Computed values

r2SCAN run on Sc6PdPt5 (#65) finished: C44 = 51.9 GPa, C55 = 53.2 GPa, C66 = 33.3 GPa
r2SCAN run on CaMg2Ag2 (#139) finished: C11 = 49.7 GPa, C12 = 46.7 GPa, C13 = 40.2 GPa, C33 = 80.5 GPa, C44 = 18.4 GPa, C66 = 29.0 GPa
r2SCAN+U run on La2MgNiO6 (#148) finished: C15 = 22.8 GPa
r2SCAN run on HfTaCu2Si4 (#99) finished: worst-axis ρ0λ = 104 ×10⁻¹⁶ Ω m²
r2SCAN run on ErPS4 (#142) finished: mean Bader charge on erbium atoms = 2.02 e, mean Bader charge on phosphorus atoms = 1.69 e, mean Bader charge on sulfur atoms = -0.93 e
r2SCAN+rVV10 run on Rb3Pa3US8 (#166) finished: net magnetization = 0.53 μB/atom
r2SCAN+rVV10 run on C8H9N3O2 (#2) finished: number of electrons in occupied 2p states per N atom = 3.5, VBM-referenced center of mass of the occupied N 2p partial DOS = -4.96 eV
r2SCAN run on Ta4InC2S (#187) finished: dNN(Ta–C) = 2.17 Å, dNN(Ta–S) = 2.58 Å, dNN(Ta–In) = 3.03 Å